Compound & System & Method & Remark & Arrhenius activation energy at 250 °C, relative to the adsorbed state [eV] & log10 of the forward rate constant from the adsorbed state (s⁻¹) at 250 °C & log10 of the back-reaction rate constant in s⁻¹ at 250 °C & log10(r_fwd / s⁻¹) per site at 250 °C, reverse reaction neglected \\
\hline
methylated amorphous SiO2 (a model of SiOCH), with 2.8 Si-CH3 and 1.4 OH per nm² & reaction EtOH → OEt* + H* (by O-H scission, opening one of the surface's Si-O bonds; EtOH = ethanol), 1.45 nm² cell, gas at 10 Pa & transition-state theory on rev-vdW-DF2//r²SCAN+rVV10 & this method missed its lab check on sticking probabilities; one patch of a glass that a learned potential made; the slab may have a lower form & 0.86 & 3.4 & 5.1 & -2.7 \\